{"formula": "grain-boundary diffusion of Al along the Σ11 (113)[11̄0] symmetric tilt boundary of fcc Cu", "xc": "r²SCAN", "remark": "this method missed its lab check", "migration barrier of the Al_Cu–V_Cu complex in the [11̄0] direction [eV]": 0.36, "migration barrier of the Al_Cu–V_Cu complex in the [332̄] direction [eV]": 0.84, "activation energy for migration of the Al interstitial or interstitialcy along [11̄0] [eV]": 0.80, "activation energy for migration of the Al interstitial or interstitialcy along [332̄] [eV]": 0.90}
{"formula": "w-GaN:Sc with Sc at 8.33% of cation sites", "case": "film orientation (0001), 0% biaxial strain, single quasi-random Ga₄₄Sc₄N₄₈ supercell, mono-domain", "xc": "r2SCAN+rVV10", "remark": "this method missed its lab check", "substrate-clamped piezoelectric constant d33,f in the out-of-plane direction [pm/V]": 2.80}
{"formula": "pristine m-HfO₂(1̄11)", "case": "ordered monolayer of the thiol C8H18S (R-SH → RS* + H*, R = octyl, H* on a surface anion), grafting density 2.29 molecules/nm², 1 per simulation cell", "xc": "rev-vdW-DF2", "remark": "not checked against measurements", "reaction energy per molecule relative to the uncoated surface and gas-phase molecules (negative = favorable) [eV]": -2.16, "reaction energy per unit area relative to the uncoated surface and gas-phase molecules (negative = favorable) [eV/nm²]": -4.9}
{"formula": "slab model of the monoclinic ZrO₂ (100) surface (P21/c, free-standing, 6 cation layers)", "case": "H₂O adsorbed on both faces, 1 per 28 Å² on each", "xc": "r2SCAN+rVV10", "remark": "not checked against measurements; sensitive to the arrangement of H; the k-mesh can miss a band edge", "electron affinity measured from the bulk EC to the mean of the two surface vacuum levels [eV]": 2.77}